Relaxed structures from a DFT study of Mg on Si's site at the perfect 60° dislocation in Si (Fd-3m)

They can include metastable forms and reference structures, such as a clean host or a free molecule. Learned potentials proposed many of the starting structures, and made any amorphous part.

The defect in the dipole's cell (MgSi575, charge +1, net moment 1 μB), relaxed in r2SCAN:
576
Lattice="18.2425 -18.9558 -1.0481 21.6862 18.9558 0.6063 0 0 15.3992" pbc="T T T"
Si 17.628 -2.766 -0.055
Si 23.814 -0.424 -0.122
Si 25.937 0.446 -0.064
Si 19.808 -16.203 -0.009
Si 15.388 -15.429 0
Si 22.097 -15.404 0.012
Si 15.477 -3.602 0.006
Si 22.098 -3.574 -0.017
Si 24.306 -2.759 0.014
Si 15.61 -13.085 0.106
Si 22.266 -13.036 0.064
Si 17.822 -12.257 0.07
Si 24.542 -12.275 0.111
Si 17.876 -9.898 0.095
Si 24.589 -9.881 0.112
Si 20.089 -9.094 0.077
Si 13.493 -6.841 0.136
Si 20.04 -6.731 0.052
Si 26.84 -6.659 0.138
Si 15.636 -5.957 0.082
Si 22.252 -5.937 0.058
Si 11.298 -3.182 0.139
Si 13.526 -9.161 0.16
Si 26.847 -9.083 0.176
Si 29.092 -5.765 0.207
Si 29.098 -3.297 0.171
Si 11.326 -9.896 0.323
Si 31.538 -2.614 0.347
Si 10.895 -0.933 0.33
Si 9.126 -6.149 0.469
Si 38.791 -0.43 0.499
Si 32.249 -0.301 0.46
Si 34.508 0.406 0.511
Si 6.912 -6.794 0.588
Si 9.144 -3.862 0.58
Si 34.813 2.756 0.625
Si 4.991 -2.745 0.749
Si 30.708 3.816 0.836
Si 32.998 6.751 0.855
Si 5.434 -0.41 0.963
Si 7.71 0.31 1.036
Si 1.141 0.409 0.962
Si 30.782 6.105 0.973
Si 8.4 2.619 1.133
Si 28.592 9.854 1.117
Si 28.599 3.06 1.336
Si 10.848 3.288 1.348
Si 10.844 5.74 1.303
Si 26.454 6.759 1.295
Si 13.089 9.056 1.326
Si 26.406 9.091 1.283
Si 24.304 13.064 1.342
Si 17.683 5.908 1.446
Si 24.293 5.927 1.416
Si 13.098 6.63 1.371
Si 19.894 6.705 1.445
Si 19.841 9.069 1.407
Si 15.346 9.858 1.382
Si 22.051 9.874 1.38
Si 22.098 12.234 1.394
Si 15.391 12.254 1.375
Si 17.666 13.016 1.413
Si 24.46 15.416 1.411
Si 29.061 0.797 1.455
Si 15.635 2.723 1.507
Si 17.846 3.544 1.532
Si 17.833 15.385 1.456
Si 20.119 16.183 1.468
Si 22.28 2.734 1.59
Si 24.413 3.577 1.562
Si 13.979 -0.46 1.679
Si 16.119 0.385 1.676
Si 20.527 -0.425 1.755
Si 22.698 0.394 1.782
Si 16.463 -16.234 1.909
Si 18.717 -15.402 1.911
Si 18.751 -3.576 1.888
Si 14.378 -2.811 1.926
Si 20.935 -2.771 1.886
Si 27.128 -0.34 1.902
Si 18.912 -13.044 1.983
Si 14.567 -12.264 2.046
Si 21.155 -12.245 1.987
Si 21.208 -9.878 2.002
Si 16.788 -9.102 2.027
Si 23.448 -9.092 2.026
Si 16.732 -6.749 2.008
Si 23.41 -6.715 1.995
Si 18.917 -5.935 1.969
Si 25.645 -5.905 2.039
Si 12.365 -3.91 2.042
Si 25.531 -3.525 1.968
Si 27.77 -2.642 2.044
Si 14.604 -9.928 2.08
Si 27.973 -9.927 2.12
Si 12.433 -6.193 2.114
Si 30.23 -6.626 2.151
Si 32.519 -5.88 2.245
Si 10.231 -9.168 2.287
Si 32.644 -3.489 2.277
Si 34.992 -2.761 2.34
Si 31.242 0.678 2.349
Si 10.228 -6.867 2.354
Si 35.508 -0.43 2.429
Si 37.769 0.378 2.441
Si 5.866 -5.966 2.536
Si 8.127 -2.953 2.54
Si 5.94 -3.638 2.638
Si 33.942 3.616 2.631
Si 31.744 2.94 2.688
Si 34.048 5.943 2.747
Si 10.849 -0.897 2.776
Si 2.186 -0.4 2.888
Si 4.474 0.407 2.928
Si 29.703 6.822 2.949
Si 8.569 -0.67 2.955
Si 4.944 2.743 2.986
Si 29.692 9.126 3.014
Si 7.295 3.464 3.058
Si 7.416 5.854 3.094
Si 27.549 6.014 3.219
Si 9.708 6.594 3.204
Si 11.963 9.896 3.233
Si 25.316 9.915 3.202
Si 25.35 12.246 3.244
Si 12.161 2.623 3.331
Si 14.293 5.874 3.319
Si 23.192 6.728 3.336
Si 16.487 9.068 3.317
Si 23.139 9.08 3.3
Si 18.726 9.855 3.333
Si 18.776 12.224 3.336
Si 21.016 13.024 3.33
Si 14.414 3.492 3.402
Si 27.632 3.681 3.356
Si 21.01 5.913 3.38
Si 16.529 6.687 3.36
Si 21.191 15.386 3.383
Si 23.433 16.218 3.363
Si 12.695 0.303 3.508
Si 18.987 2.744 3.494
Si 25.537 2.787 3.487
Si 21.163 3.555 3.491
Si 17.221 -0.427 3.647
Si 23.883 -0.411 3.739
Si 19.383 0.397 3.653
Si 19.792 -16.198 3.833
Si 22.101 -3.567 3.832
Si 17.635 -2.77 3.804
Si 26.031 0.475 3.787
Si 15.467 -15.434 3.869
Si 22.083 -15.397 3.856
Si 22.26 -13.032 3.912
Si 17.835 -12.255 3.921
Si 17.883 -9.895 3.945
Si 20.095 -9.091 3.927
Si 20.043 -6.727 3.899
Si 15.64 -5.958 3.938
Si 22.256 -5.933 3.906
Si 15.488 -3.603 3.853
Si 11.224 -2.999 3.852
Si 24.315 -2.755 3.863
Si 15.625 -13.08 3.95
Si 24.537 -12.272 3.958
Si 24.586 -9.88 3.96
Si 13.542 -9.182 4.039
Si 26.845 -9.085 4.025
Si 13.511 -6.872 4.041
Si 26.837 -6.661 3.985
Si 29.082 -3.329 4.009
Si 29.09 -5.776 4.05
Si 11.337 -9.904 4.177
Si 31.516 -2.66 4.196
Si 9.138 -6.096 4.307
Si 32.123 -0.341 4.254
Si 34.441 0.398 4.335
Si 6.923 -6.752 4.43
Si 9.138 -3.797 4.404
Si 38.805 -0.431 4.356
Si 34.933 2.729 4.514
Si 5.015 -2.745 4.609
Si 30.795 3.787 4.691
Si 33.015 6.744 4.709
Si 1.129 0.414 4.808
Si 30.803 6.084 4.828
Si 5.532 -0.42 4.85
Si 7.878 0.29 4.971
Si 8.43 2.625 4.992
Si 28.599 9.895 4.961
Si 26.426 6.852 5.103
Si 26.398 9.164 5.11
Si 10.861 3.296 5.206
Si 10.849 5.745 5.158
Si 13.102 6.632 5.223
Si 13.091 9.056 5.177
Si 15.347 9.858 5.232
Si 22.054 9.875 5.235
Si 22.101 12.236 5.247
Si 15.395 12.251 5.226
Si 24.312 13.058 5.195
Si 28.731 2.964 5.286
Si 17.684 5.907 5.303
Si 24.299 5.944 5.258
Si 19.898 6.704 5.304
Si 19.842 9.069 5.262
Si 17.668 13.013 5.263
Si 17.838 15.38 5.307
Si 24.475 15.414 5.27
Si 20.12 16.183 5.317
Si 15.63 2.726 5.37
Si 22.303 2.75 5.428
Si 17.851 3.541 5.408
Si 24.442 3.593 5.393
Si 13.85 -0.5 5.505
Si 16.019 0.378 5.517
Si 20.542 -0.419 5.593
Si 22.699 0.406 5.605
Si 18.76 -3.574 5.743
Si 20.943 -2.765 5.736
Si 27.238 -0.335 5.736
Si 16.5 -16.237 5.788
Si 18.741 -15.405 5.78
Si 18.917 -13.045 5.84
Si 21.158 -12.244 5.842
Si 23.412 -6.711 5.846
Si 18.929 -5.932 5.821
Si 12.295 -3.733 5.807
Si 25.537 -3.518 5.818
Si 14.383 -2.808 5.766
Si 14.598 -12.272 5.902
Si 14.631 -9.947 5.94
Si 21.21 -9.876 5.855
Si 16.801 -9.095 5.878
Si 23.45 -9.091 5.878
Si 16.746 -6.741 5.859
Si 12.39 -6.058 5.93
Si 25.648 -5.9 5.89
Si 27.785 -2.653 5.885
Si 27.973 -9.923 5.97
Si 30.231 -6.624 6
Si 10.244 -9.135 6.124
Si 32.521 -5.884 6.097
Si 32.647 -3.497 6.127
Si 10.224 -6.834 6.194
Si 34.992 -2.765 6.187
Si 31.382 0.645 6.227
Si 35.483 -0.432 6.253
Si 37.761 0.379 6.284
Si 5.882 -5.945 6.389
Si 8.19 -2.946 6.413
Si 29.1 0.877 6.39
Si 5.984 -3.618 6.501
Si 31.852 2.934 6.522
Si 34.027 3.629 6.481
Si 34.08 5.954 6.599
Si 2.164 -0.397 6.722
Si 4.433 0.415 6.74
Si 4.934 2.748 6.826
Si 29.717 6.865 6.776
Si 8.772 -0.722 6.912
Si 7.289 3.477 6.897
Si 7.412 5.863 6.939
Si 29.705 9.164 6.85
Si 27.516 6.189 7.025
Si 27.58 3.909 7.058
Si 9.705 6.599 7.053
Si 11.963 9.898 7.083
Si 25.33 9.918 7.068
Si 25.365 12.253 7.103
Si 12.157 2.594 7.189
Si 14.288 5.868 7.172
Si 21.032 5.914 7.238
Si 16.524 6.686 7.211
Si 23.214 6.73 7.192
Si 16.484 9.067 7.168
Si 23.151 9.085 7.155
Si 18.722 9.856 7.184
Si 18.773 12.224 7.188
Si 21.012 13.025 7.18
Si 21.183 15.385 7.233
Si 23.421 16.218 7.207
Si 25.589 2.799 7.306
Si 14.4 3.484 7.256
Si 12.759 0.281 7.432
Si 19.046 2.753 7.361
Si 21.247 3.56 7.369
Si 17.23 -0.414 7.469
Si 19.41 0.403 7.492
Si 17.634 -2.757 7.649
Si 23.833 -0.403 7.561
Si 25.97 0.446 7.566
Si 19.807 -16.204 7.701
Si 15.475 -15.435 7.742
Si 22.095 -15.405 7.717
Si 15.483 -3.592 7.709
Si 22.108 -3.561 7.682
Si 24.318 -2.741 7.708
Si 15.631 -13.084 7.815
Si 22.265 -13.036 7.767
Si 17.837 -12.252 7.776
Si 24.542 -12.274 7.813
Si 17.885 -9.892 7.799
Si 24.59 -9.879 7.813
Si 20.097 -9.087 7.78
Si 13.504 -6.825 7.835
Si 20.047 -6.723 7.754
Si 26.842 -6.654 7.835
Si 15.646 -5.945 7.783
Si 22.26 -5.927 7.758
Si 11.302 -3.172 7.839
Si 13.546 -9.143 7.857
Si 26.847 -9.08 7.877
Si 29.096 -5.767 7.901
Si 29.1 -3.314 7.856
Si 11.347 -9.867 8.018
Si 31.54 -2.647 8.047
Si 10.895 -0.925 8.03
Si 32.234 -0.342 8.141
Si 9.132 -6.133 8.169
Si 38.793 -0.429 8.214
Si 34.505 0.39 8.208
Si 6.914 -6.759 8.284
Si 9.147 -3.849 8.279
Si 4.991 -2.746 8.448
Si 34.943 2.727 8.386
Si 30.852 3.858 8.445
Si 33.033 6.785 8.543
Si 5.432 -0.41 8.662
Si 7.708 0.309 8.734
Si 1.142 0.407 8.671
Si 30.822 6.144 8.654
Si 29.059 0.936 8.839
Si 8.395 2.619 8.831
Si 28.599 9.897 8.806
Si 28.707 3.2 8.914
Si 10.842 3.288 9.047
Si 10.841 5.74 9.003
Si 26.45 6.85 8.996
Si 13.088 9.056 9.027
Si 26.406 9.162 8.99
Si 24.307 13.061 9.044
Si 17.686 5.912 9.149
Si 24.327 5.945 9.121
Si 13.096 6.631 9.072
Si 19.899 6.708 9.149
Si 19.842 9.071 9.109
Si 15.345 9.856 9.085
Si 22.053 9.877 9.082
Si 22.099 12.236 9.095
Si 15.393 12.25 9.08
Si 17.667 13.015 9.117
Si 24.46 15.414 9.112
Si 15.636 2.727 9.212
Si 17.848 3.547 9.242
Si 17.833 15.383 9.162
Si 20.119 16.184 9.173
Si 22.436 2.769 9.324
Si 24.627 3.608 9.291
Si 13.981 -0.453 9.382
Si 16.12 0.39 9.381
Si 20.569 -0.4 9.463
Si 27.224 -0.286 9.497
Si 22.756 0.418 9.486
Si 18.736 -15.402 9.638
Si 18.765 -3.561 9.59
Si 14.383 -2.801 9.628
Si 20.952 -2.751 9.586
Si 16.492 -16.24 9.658
Si 18.919 -13.042 9.693
Si 14.574 -12.258 9.746
Si 21.16 -12.239 9.692
Si 21.215 -9.87 9.705
Si 16.793 -9.095 9.729
Si 23.455 -9.081 9.727
Si 16.739 -6.741 9.709
Si 23.421 -6.699 9.694
Si 18.925 -5.923 9.67
Si 25.657 -5.883 9.737
Si 12.371 -3.895 9.743
Si 25.554 -3.494 9.661
Si 27.797 -2.609 9.72
Si 14.608 -9.922 9.781
Si 27.973 -9.926 9.82
Si 12.446 -6.175 9.813
Si 30.228 -6.622 9.852
Si 31.175 0.715 9.947
Si 10.256 -9.128 9.979
Si 32.518 -5.884 9.952
Si 32.638 -3.497 9.984
Si 34.984 -2.765 10.046
Si 10.242 -6.835 10.055
Si 35.482 -0.432 10.14
Si 5.866 -5.96 10.242
Si 8.127 -2.95 10.242
Si 37.755 0.377 10.154
Si 5.939 -3.634 10.341
Si 31.759 2.948 10.326
Si 33.961 3.627 10.321
Si 34.053 5.951 10.439
Si 10.847 -0.895 10.476
Si 2.19 -0.402 10.593
Si 4.477 0.404 10.632
Si 29.745 6.928 10.615
Si 8.568 -0.669 10.656
Si 4.945 2.741 10.689
Si 29.715 9.211 10.703
Si 7.295 3.463 10.759
Si 7.416 5.853 10.794
Si 27.586 6.17 10.909
Si 9.707 6.594 10.904
Si 11.961 9.898 10.933
Si 25.318 9.925 10.926
Si 12.154 2.623 11.029
Si 28.053 3.909 11.004
Si 14.29 5.874 11.018
Si 23.205 6.728 11.038
Si 16.485 9.068 11.019
Si 23.143 9.081 11
Si 18.725 9.856 11.033
Si 18.776 12.224 11.039
Si 25.35 12.254 10.956
Si 21.016 13.025 11.031
Si 14.404 3.492 11.098
Si 21.022 5.915 11.08
Si 16.526 6.689 11.059
Si 21.192 15.385 11.086
Si 23.436 16.215 11.066
Si 12.691 0.305 11.208
Si 19.02 2.747 11.184
Si 21.21 3.558 11.179
Si 17.231 -0.425 11.346
Si 25.887 2.892 11.271
Si 23.977 -0.351 11.443
Si 19.397 0.399 11.351
Si 26.172 0.535 11.439
Si 19.807 -16.2 11.549
Si 22.128 -3.533 11.53
Si 17.636 -2.77 11.504
Si 15.424 -15.432 11.589
Si 22.094 -15.397 11.565
Si 22.265 -13.031 11.615
Si 17.829 -12.252 11.624
Si 17.884 -9.89 11.647
Si 20.099 -9.08 11.627
Si 20.055 -6.711 11.599
Si 15.634 -5.965 11.639
Si 22.273 -5.909 11.605
Si 15.488 -3.607 11.553
Si 11.223 -2.997 11.554
Si 24.353 -2.714 11.559
Si 15.614 -13.08 11.655
Si 24.541 -12.27 11.659
Si 24.589 -9.877 11.66
Si 13.521 -9.2 11.737
Si 26.847 -9.081 11.725
Si 13.503 -6.884 11.741
Si 26.837 -6.656 11.684
Si 29.084 -3.313 11.696
Si 29.086 -5.767 11.751
Si 11.307 -9.925 11.872
Si 31.498 -2.641 11.89
Si 32.019 -0.298 11.912
Si 9.138 -6.093 12.01
Si 34.371 0.411 12.025
Si 6.923 -6.748 12.137
Si 9.137 -3.795 12.107
Si 38.801 -0.435 12.06
Si 30.456 3.794 12.101
Si 34.866 2.739 12.234
Si 5.016 -2.748 12.315
Si 32.977 6.712 12.393
Si 1.129 0.414 12.51
Si 30.742 6.074 12.498
Si 5.536 -0.423 12.553
Si 7.88 0.288 12.674
Si 8.432 2.624 12.693
Si 28.602 9.901 12.669
Si 26.448 6.837 12.847
Si 26.407 9.154 12.829
Si 10.859 3.295 12.906
Si 10.848 5.745 12.857
Si 13.1 6.633 12.922
Si 13.089 9.058 12.877
Si 15.345 9.858 12.935
Si 22.053 9.874 12.933
Si 22.101 12.234 12.947
Si 15.392 12.251 12.931
Si 24.312 13.058 12.906
Mg 28.504 2.134 13.024
Si 17.681 5.905 12.998
Si 24.313 5.944 12.958
Si 19.895 6.703 12.998
Si 19.841 9.068 12.96
Si 17.667 13.012 12.965
Si 17.835 15.378 13.01
Si 24.476 15.413 12.976
Si 20.117 16.18 13.019
Si 15.624 2.722 13.055
Si 22.363 2.758 13.1
Si 17.843 3.538 13.083
Si 24.527 3.595 13.087
Si 13.847 -0.506 13.201
Si 16.015 0.373 13.21
Si 20.568 -0.413 13.284
Si 22.736 0.415 13.302
Si 18.764 -3.574 13.44
Si 20.949 -2.762 13.434
Si 16.478 -16.235 13.488
Si 18.729 -15.405 13.48
Si 18.913 -13.045 13.539
Si 21.156 -12.244 13.541
Si 23.413 -6.709 13.545
Si 18.926 -5.934 13.52
Si 12.29 -3.744 13.506
Si 25.534 -3.518 13.521
Si 14.377 -2.816 13.464
Si 27.211 -0.332 13.503
Si 14.557 -12.292 13.597
Si 14.607 -9.963 13.638
Si 21.21 -9.875 13.553
Si 16.785 -9.105 13.577
Si 23.45 -9.089 13.576
Si 16.741 -6.748 13.558
Si 12.381 -6.072 13.63
Si 25.65 -5.902 13.592
Si 27.79 -2.662 13.587
Si 27.974 -9.921 13.669
Si 30.226 -6.616 13.703
Si 10.226 -9.162 13.826
Si 32.514 -5.87 13.796
Si 32.637 -3.475 13.824
Si 10.215 -6.855 13.893
Si 34.984 -2.757 13.884
Si 35.45 -0.419 13.938
Si 31.329 0.667 13.934
Si 37.74 0.381 13.975
Si 5.883 -5.954 14.099
Si 8.188 -2.949 14.116
Si 31.465 2.995 14.13
Si 33.767 3.624 14.117
Si 5.984 -3.625 14.207
Si 34.023 5.935 14.295
Si 2.168 -0.398 14.42
Si 4.437 0.416 14.44
Si 4.946 2.747 14.529
Si 29.682 6.815 14.482
Si 8.772 -0.726 14.614
Si 29.233 0.095 14.625
Si 7.297 3.478 14.599
Si 7.416 5.864 14.639
Si 29.689 9.123 14.552
Si 27.522 6.022 14.732
Si 27.579 3.709 14.794
Si 9.708 6.601 14.752
Si 23.148 9.081 14.85
Si 11.963 9.903 14.782
Si 25.332 9.904 14.781
Si 25.367 12.243 14.81
Si 12.158 2.591 14.887
Si 14.401 3.481 14.949
Si 14.287 5.866 14.869
Si 21.023 5.912 14.928
Si 16.522 6.683 14.908
Si 23.206 6.728 14.887
Si 16.483 9.063 14.867
Si 18.721 9.853 14.882
Si 18.773 12.221 14.887
Si 21.011 13.021 14.879
Si 21.184 15.381 14.932
Si 23.42 16.22 14.907
Si 19.02 2.746 15.025
Si 21.212 3.553 15.017
Si 12.757 0.276 15.13
Si 25.52 2.79 15.071
Si 17.225 -0.422 15.158
Si 19.403 0.397 15.176
